With r2SCAN, we obtain for the MnFeAl2(101) surface (I4/mmm) (outermost layer a half-occupied layer of Mn, subsurface Al) a direction-averaged surface stress (tensile positive) of 2.5 N/m. Calculations on the ZrCl4(100) surface (P2/c) (outermost layer Cl, subsurface Cl and Zr) with r²SCAN+rVV10 yield a direction-averaged surface stress (tensile positive) of 0.0 N/m. Calculations on the C14 TaFe2(10-10) surface (outermost layer Ta2Fe, subsurface 2 Fe) with r2SCAN yield a direction-averaged surface stress (tensile positive) of 2.2 N/m. With r2SCAN, we obtain for the FeCr2S4(100) surface (C2/m) (outermost layer Cr, subsurface 2 S) a direction-averaged surface stress (tensile positive) of -0.6 N/m.